{"compound": "gas-phase reaction Al(iBu)3 + HF → Al(iBu)2F + isobutane", "method": "transition-state theory on PBE0-D3(BJ)", "remark": "not checked against measurements; the reactants first form a complex; the barrier from the reactants' complex may be much higher", "log10 of the effective first-order rate constant in s⁻¹ for 100 Pa of coreactant at 200 °C": 6.0, "log10 of the effective first-order rate constant in s⁻¹ for 100 Pa of coreactant at 300 °C": 5.4, "log10 of the effective first-order rate constant in s⁻¹ for 100 Pa of coreactant at 400 °C": 5.1}
{"compound": "zirconium carbide", "space_group": "Fm3̄m", "method": "RPBE on r2SCAN geometries", "E_f (against diamond) [eV/atom]": -0.9}
{"compound": "amorphous InGaZnO4", "system": "Ga atom (bonded to 5 O; 3.96 Å from the defect) at interstitial H (charge +1; as a hydroxyl; nearest metals In at 2.5 Å, Ga at 2.6 Å, Ga at 2.7 Å, Zn at 2.7 Å and In at 3.0 Å)", "method": "r2SCAN", "remark": "such values missed their lab check; a learned potential made the glass", "C_Q(⁷¹Ga) [MHz]": -10.8, "electric field gradient asymmetry parameter": 0.72}
{"compound": "reaction Ti(CH3)(Cp)* → Ti(CH3)* + (Cp)* on Si-terminated TiSi(210) (axes b < c < a)", "method": "r2SCAN+rVV10//rev-vdW-DF2", "remark": "this method puts whole depositions too far uphill", "energy of reaction with all species adsorbed separately [eV]": 1.58}
{"compound": "La2O3", "space_group": "P-3m1", "system": "A-type structure, in tension along [10-10], other stresses relaxed", "method": "r2SCAN", "lowest vibrational frequency of a small supercell strained 22.5% in tension (rigid translations removed, imaginary shown as negative) [THz]": -0.35}
{"compound": "the reaction CH2CHCCH* → CHCHCCH* + H* on Ir(211)", "method": "rev-vdW-DF2", "C-H bond length in the transition state (breaking bond) [Å]": 1.50, "imaginary frequency of the transition state (magnitude, rigid slab) [1/cm]": 824, "Q_ads^TS (Bader, net) [e]": -0.49, "zero-point vibrational energy correction to the forward reaction barrier [eV]": -0.13}
{"compound": "SiH₂CH₃* → SiHCH₃* + H* on the Si-terminated C54-TiSi₂(111) surface", "method": "harmonic transition-state theory on rev-vdW-DF2", "remark": "this method missed its lab check on barriers", "log10 k_fwd (s⁻¹) at 200 °C": 9.7, "log10 k_fwd (s⁻¹) at 300 °C": 10.1, "log10 k_fwd (s⁻¹) at 400 °C": 10.4, "log10 k_b (s⁻¹ per site, unit coverages) at 300 °C": 8.3}
{"compound": "tetragonal (P42/nmc) Hf0.5Zr0.5O2 with Co on 3.12% of the cation sites and compensating vacancies on 1.56% of the O sites", "system": "stress-free, one quasi-random Zr16Hf15CoO63 cell", "method": "r2SCAN+rVV10", "volume per cation site [Å^3]": 33.20, "overall spin moment of the cell obtained from a parallel-spin initial guess [μB]": 3}